First-principles data

At the r2SCAN level, a neutral missing tellurium atom in a sheet of ordered NiTe0.5Se1.5 (periodic cell with 36 atoms) shows a D(E) averaged from about 0.4 eV below to about 0.4 eV above EF of 0.380 states/eV per atom.
At the PBEsol level, a substitutional cadmium impurity at the sodium site in NaInGe (F-43m) (1/8 substitution) shows a D(E) averaged from about 0.4 eV below to about 0.4 eV above EF of 0.174 states/eV per atom.
According to HISS, Sc2Ni4GaGe3 (P-4m2) has a D(E) averaged from about 0.4 eV below to about 0.4 eV above EF of 0.418 states/eV per atom.
According to r2SCAN, a neutral lanthanum-on-magnesium antisite in Mg2LaCo9 (C2/m) (periodic cell with 36 atoms) has a D(E) averaged from about 0.4 eV below to about 0.4 eV above EF of 0.856 states/eV per atom, a degree of spin polarisation around EF of -62.38 %, a net spin magnetic moment per cell of 40.93 Bohr magnetons and a max. atomic spin moment ms of 1.814 Bohr magnetons.